DFT results

GGA-PBEsol run on AlBAs2 (R3m, rhombohedral), at 5 GPa finished: lowest zone-center optical phonon frequency (negative if imaginary) = 77.17 cm⁻¹, isotropic average of the lattice thermal conductivity tensor at 300 K = 56.62 W m-1 K-1, basal-plane (⊥ c) lattice thermal conductivity at T = 300 K = 62.77 W m-1 K-1, average lattice thermal conductivity of the isotopically pure crystal at 300 K = 57.04 W m-1 K-1